* hydroxylated monoclinic HfO2(-111) surface (2.3 terminal OH/nm², 2.3 bridging OH/nm²), Ru atom (bonded to 8 C) of intact adsorbed RuCpEt(CO)2, adsorbate coverage of 0.76 per nm²: r²SCAN ΔSCF on r²SCAN+rVV10 geometries (remark: its lab check passed, but had no case like this; its calibration, in a metal, may not carry over; less sure for a transition metal in a compound) Ru 3d5/2 core-level binding energy (CLBE, from the surface's pre-adsorption vacuum level, aligned to one measured peak) 287.28 eV
* Ru(0001) with one hcp-bound O atom per four top-layer Ru atoms (2×2 periodicity), surface Ru atom (bonded to 9 Ru, and to C of the adsorbate; 1.1 Å below the adsorbate-free surface's top heavy atom) beside intact adsorbed CF, adsorbate coverage of 0.99 per nm²: r²SCAN ΔSCF on r²SCAN+rVV10 geometries (remark: its lab check passed, but had no case like this; at best metastable, as a reacted form is lower) Ru 3d5/2 BE (vs. EF, one-point calibration to experiment) 279.59 eV, ruthenium 3d5/2 core-electron binding energy shift (ΔCEBE) from the same level in the substrate -0.41 eV, initial-state contribution to the Ru 3d5/2 core-level shift relative to the substrate peak -0.35 eV, Ru 3d5/2 XPS shift due to final-state effects, measured from the substrate's own peak -0.06 eV
* bare RuAl(110) surface, surface Ru atom (bonded to 6 Al and 4 Ru, and to Mg of the adsorbate; level with the adsorbate-free surface's top heavy atom; one of 2 alike) beside intact adsorbed MgCp2, adsorbate coverage of 1.00 per nm²: PBEsol ΔSCF on r²SCAN+rVV10 geometries (remark: its lab check passed, but had no case like this; partly dissociated, with a bond stretched by over 18%; its calibration, in a metal, may not carry over; at best metastable, as a reacted form is lower) Ru 3d5/2 BE (vs. EF, one-point calibration to experiment) 278.57 eV